First-principles data

ordered CsCdBr2.5Cl0.5 in I4/mmm | DFT-PBEsol | isotropic shear modulus μ (Hill approximation): 14.13 GPa | modulus of elasticity (Hill average): 36.76 GPa | highest Γ-point phonon frequency of the simulation cell: 218.2 cm-1 | mixing energy relative to CsCdCl3 and CsCdBr3 in the Pm-3m structure: 2.944 meV/atom | Poisson's ratio (Voigt–Reuss–Hill average): 0.301 | polycrystalline longitudinal sound velocity: 3.217 km/s
CoCu4 in R-3m | MEAM (force field) | isotropic shear modulus μ (Hill approximation): 56.50 GPa | modulus of elasticity (Hill average): 151.7 GPa | elastic stiffness c11: 257.0 GPa | elastic stiffness c12: 120.6 GPa | elastic stiffness c13: 107.1 GPa | elastic stiffness c33: 261.8 GPa
Nb2C in P-3m1 | PET-OMat-S (machine-learned potential) | isotropic shear modulus μ (Hill approximation): 83.26 GPa | modulus of elasticity (Hill average): 220.8 GPa | elastic stiffness c11: 381.4 GPa | elastic stiffness c12: 116.7 GPa | elastic stiffness c13: 128.2 GPa | elastic stiffness c33: 392.8 GPa
ScZr2Al in P4/mmm | SevenNet-0 (machine-learned potential) (remark: doubtful: it relaxed to a cell whose proportions differ from the given one's by over 8%) | isotropic shear modulus μ (Hill approximation): 15.84 GPa | modulus of elasticity (Hill average): 44.91 GPa | elastic stiffness c11: 111.8 GPa | elastic stiffness c12: 85.08 GPa | elastic stiffness c13: 80.90 GPa | elastic stiffness c33: 103.5 GPa
NiAu8 in I4/mmm | EAM (force field) | isotropic shear modulus μ (Hill approximation): 32.39 GPa | modulus of elasticity (Hill average): 91.32 GPa | elastic stiffness c11: 222.2 GPa | elastic stiffness c12: 126.4 GPa | elastic stiffness c13: 156.7 GPa | elastic stiffness c33: 191.7 GPa
Mg2HgHf3Ti3Ag3 in Cmm2 | MACE-MPA-0 (machine-learned potential) | isotropic shear modulus μ (Hill approximation): 36.92 GPa | modulus of elasticity (Hill average): 96.23 GPa | highest Γ-point phonon frequency of the simulation cell: 225.4 cm-1 | mixing energy relative to MgHfTiAg and HgHfTiAg in the P4mm structure: -22.57 meV/atom | Poisson's ratio (Voigt–Reuss–Hill average): 0.303 | polycrystalline longitudinal sound velocity: 3.847 km/s
Ta8Au in I4/mmm | PET-OMAD-S (machine-learned potential) | isotropic shear modulus μ (Hill approximation): 49.36 GPa | modulus of elasticity (Hill average): 136.3 GPa | elastic stiffness c11: 234.7 GPa | elastic stiffness c12: 167.1 GPa | elastic stiffness c13: 169.5 GPa | elastic stiffness c33: 232.8 GPa
LaNiGe in P63/mmc | PET-OMat-S (machine-learned potential) | isotropic shear modulus μ (Hill approximation): 23.94 GPa | modulus of elasticity (Hill average): 65.49 GPa | elastic stiffness c11: 124.6 GPa | elastic stiffness c12: 91.12 GPa | elastic stiffness c13: 55.99 GPa | elastic stiffness c33: 103.8 GPa